Crystal, Symmetry, System, experiment, Theory, Computed band gap E_g [eV]
In2MgS4, Fd-3m, -, -, HSE06 hybrid DFT, 2.8
Al4P3Sb, Amm2, -, -, B3PW91, 1.5
PbSO4, -, "sheet, on the lattice of SnSO4", -, revPBE, 4.3
TaB, Fm-3m, -, "TaB (Cmcm): band gap = 0 eV (a metal, no gap)", DFT (PBEsol), 0.0
ScAlO3, R-3c, -, -, DFT (PBEsol), 4.0
1T-PdTe2, -, "(0001) biaxial strain, ε = +3.6%", "unstrained PdTe2 (C6, P-3m1): band gap = 0 eV (a metal, no gap)", RPBE, 0.0
GaAlIn2As3Sb, Amm2, ordered Amm2 structure with 50% unlike-atom pairs, -, r2SCAN meta-GGA, 0.3
Cd5STe4, R3m, -, -, DFT (PBE), 0.4
GeSi2O6, C2, -1% [001] uniaxial strain, -, optB88-vdW, 4.7
InSc2YN4, R-3m, -2.4% [0001] uniaxial strain, -, HSE06 hybrid DFT, 1.7
Al5BN6, R3, -, -, HSE06@PBE, 5.9
RbLaCuO3, Imm2, at 2 GPa, -, LAK, 0.0